Simulation summary

Formula; Space group; System; Theory; Remark; Energy of formation [eV/atom]
Fe2InGa3Se8; C2; magnetic ordering: ferromagnetic; MS-PBEl; doubtful: it includes the strain energy of another functional's geometry; -0.44